Computed values

| compound | symmetry | case | theory | nearest-neighbour F–Zr distance, charge state -1 [Å] |
|---|---|---|---|---|
| ZrO2 (zirconium oxide) | Pca2_1, #29 | fluorine in an interstitial position | HSE06 hybrid DFT | 2.17 |